First-principles data

Task: estimate the PW6B95-D3(BJ)//ωB97X-D3(BJ) result for an intermediate of the gas-phase ligand exchange Ru(C2H5)Cp(CO)2 + Al(CH3)3 → Ru(CH3)Cp(CO)2 + Al(C2H5)(CH3)2 (in the singlet state, with the new bonds and those yet to be cleaved) (remark: not checked against measurements).
Answer: enthalpy change from the free reactants at 298 K 103.6 kJ mol⁻¹

Task: estimate the ωB97M-V//ωB97X-D3(BJ) result for the reactant complex of the gas-phase abstraction Ru(EtCp)2 + H → Ru(cyclo[C(CH2CH2)CHCHCHCH])(EtCp) + H2 (doublet spin state) (remark: not checked against measurements).
Answer: enthalpy change from the free reactants at 298 K 0.3 kJ mol⁻¹